First-principles data

B3LYP run on S (space group P3₂21) finished: calculated band-gap energy = 3.21 eV [expt.: S (Fddd): band gap = 2.65 eV (direct)]